DFT results

Task: estimate the r2SCAN+rVV10 result for Y/P co-doped tetragonal Hf0.5Zr0.5O2 (P42/nmc) with 6.25% Y and 6.25% P on the cation sites (zero stress, one Hf14Zr14Y2P2O64 special quasirandom structure (SQS)) (remark: the tetragonal cell is distorted, and is tetragonal only on average).
Answer: crystallographic density 7.777 g/cm3 and ω_eff of the polar phonons 220 cm-1

Q: What does r2SCAN+rVV10 give for polar orthorhombic ZrO2 (space group Pca2_1) with 6.25% of the cations replaced by Ba and 12.5% by Nb (zero stress, one Zr26Nb4Ba2O64 special quasirandom structure (SQS))?
A: The crystallographic density is 6.078 g/cm3 and the ω_eff of the polar phonons is 283 cm-1.

Task: estimate the DFT-PBEsol result for randomly distributed B interstitials in RuAl (Pm-3m) (c = 6.1/100 per lattice site).
Answer: volumetric mass density 7.78 g/cm3 and volumetric strain with respect to the ideal crystal with an equal number of sites (error bar of at least 0.5 percentage points) 4.7 %

Task: estimate the DFT-PBEsol result for Sc randomly substituted for Al in Sc2Al (P63/mmc) (concentration 18% on the aluminum sublattice, 5.9 per 100 sites overall).
Answer: volumetric mass density 3.14 g/cm3 and volumetric strain with respect to the ideal crystal with an equal number of sites (error bar of at least 0.5 percentage points) 2.4 %

Task: estimate the r2SCAN+rVV10 result for ferroelectric orthorhombic HfO2 (space group Pca21) with 1.56% of the anion sites occupied by N and 1.56% by H (Hf32O62NH supercell, cell shape and volume relaxed to zero stress).
Answer: crystallographic density 10.528 g/cm3 and ω_eff of the polar phonons 317 cm-1

Task: estimate the DFT-PBEsol result for randomly placed Al vacancies in Al3Ni (Pnma) (6.2 per 100 lattice sites, or 8% of the Al sites) (remark: the lattice partly rebuilt itself on relaxing; a cell changed shape, which a film might not allow; not fully relaxed).
Answer: volumetric mass density 4.09 g/cm3 and volumetric strain with respect to the ideal crystal with an equal number of sites (error bar of at least 0.5 percentage points) -6.2 %

Q: What does r2SCAN+rVV10 give for wurtzite-type ZnO containing Ga at 12.5% of cation sites and charge-balancing cation vacancies at 6.25% of cation sites (zero stress, one Zn39Ga6O48 special quasirandom structure (SQS))?
A: The crystallographic density is 5.556 g/cm3, the effective IR-active phonon frequency for E ⊥ c is 396 cm-1 and the c-axis effective polar phonon wavenumber is 360 cm-1.

Q: What does r2SCAN+rVV10 give for tetragonal (P42/nmc) Hf0.5Zr0.5O2 with uncompensated vacancies on 3.12% of the O sites (clamped to the polar phase's (001) plane at -2% biaxial strain, in its own lowest orientation, one quasi-random Hf16Zr16O62 cell)?
A: The crystallographic density is 8.347 g/cm3 and the ω_eff of the polar phonons is 183 cm-1.

Q: What does DFT-PBEsol give for random vacancies on the Al sublattice of CoAl (Pm-3m) (6.1 per 100 lattice sites, i.e. 12% of the Al sublattice, ferromagnetic initialization) (remark: not fully relaxed)?
A: The volumetric mass density is 6.31 g/cm3 and the volumetric strain with respect to the ideal crystal with an equal number of sites (error bar of at least 0.5 percentage points) is -3.1 %.

Task: estimate the rev-vdW-DF2 result for solid Y(hmds)(C10H9)2 (C10H9 has SMILES Cc1cc2cccc[c-]2c1) (molecular solid in P21/c, primitive cell of 4 formula units, assumed to pack like the corresponding gadolinium compound).
Answer: dens. 1.350 g/cm3 and lattice constant along the unique axis 15.322 angstrom